Calculated properties

Task: estimate the r²SCAN with HSE06 band edges result for interstitial H in orthorhombic Y2W3O12 [Pbcn] (in the growth that favours it most).
Answer: formation energy with the Fermi level at midgap 0.91 eV

Q: What does r²SCAN with HSE06 band edges give for the F_O defect in tetragonal SnSrO₃ (site 4a at 0 0 0.25, in the growth that favours it most)?
A: The formation energy with the Fermi level at midgap is -0.40 eV.

Q: What does r²SCAN with HSE06 band edges give for O vacancy in Mg2Mo3O8 [P63mc] (site 6c at 0.49 0.51 0.58, in the growth that favours it most)?
A: The formation energy with the Fermi level at midgap is 2.58 eV.

Q: What does r²SCAN with HSE06 band edges give for the V_Nb defect in NbMg₂LaN₄ [Pmn2₁] (in the growth that favours it most) (remark: further charges may be stable)?
A: The formation energy with the Fermi level at midgap is 5.65 eV.

Task: estimate the r²SCAN+rVV10 with HSE06 band edges result for the In_Al defect in ordered AgIn₀.₅Al₀.₅Se₂ [I4̄] (in the growth that favours it most).
Answer: formation energy with the Fermi level at midgap 0.09 eV

Q: What does r²SCAN+rVV10 with HSE06 band edges give for the V_Se defect in ordered WSe₀.₅S₁.₅ [Pm] (in the growth that favours it most)?
A: The formation energy with the Fermi level at midgap is 1.81 eV.

Task: estimate the r²SCAN with HSE06 band edges result for the Mg_Ga defect in Ga₂CaO₄ [Pna2₁] (site 4a at 0.15 0.24 0.35, in the growth that favours it most).
Answer: formation energy with the Fermi level at midgap 1.38 eV

Task: estimate the r²SCAN with HSE06 band edges result for the Oᵢ defect in ZnY₂O₄ [C2/m] (in the growth that favours it most).
Answer: formation energy with the Fermi level at midgap -0.25 eV

Q: What does r²SCAN with HSE06 band edges give for the Si_B defect in YB₃O₆ [Ibam] (site 8j at 0.12 0.31 0, in the growth that favours it most)?
A: The formation energy with the Fermi level at midgap is 0.86 eV.

Task: estimate the r²SCAN with HSE06 band edges result for the Sc_Mg defect in Mg₂SeO₃F₂ [Pnma] (in the growth that favours it most) (remark: further charges may be stable).
Answer: formation energy with the Fermi level at midgap 1.34 eV

Task: estimate the r²SCAN with HSE06 band edges result for the P_C defect in LiB₁₃C₂ [Imma] (in the growth that favours it most).
Answer: formation energy with the Fermi level at midgap 3.80 eV

Task: estimate the r²SCAN+rVV10 with HSE06 band edges result for the Ptᵢ defect in Pt₃Rb₂S₄ [Fmmm] (in the growth that favours it most).
Answer: formation energy with the Fermi level at midgap 1.81 eV

Task: estimate the r²SCAN+rVV10 with HSE06 band edges result for the Teᵢ defect in BiSb₇Te₁₂ [C2/m] (in the growth that favours it most) (remark: further charges may be stable).
Answer: formation energy with the Fermi level at midgap 1.90 eV

Task: estimate the r²SCAN with HSE06 band edges result for the Cd_Li defect in Li₂CN₂ [I4/mmm] (in the growth that favours it most).
Answer: formation energy with the Fermi level at midgap 2.69 eV

Q: What does r²SCAN with HSE06 band edges give for the F_O defect in Li₂GeO₃ [Cmc2₁] (site 8b at 0.15 0.18 0.4, in the growth that favours it most)?
A: The formation energy with the Fermi level at midgap is 0.59 eV.

Task: estimate the r²SCAN+rVV10 with HSE06 band edges result for the Cl_O defect in SnTiO₃ [P2₁/m] (site 2e at 0.81 0.25 0.33, in the growth that favours it most).
Answer: formation energy with the Fermi level at midgap 1.18 eV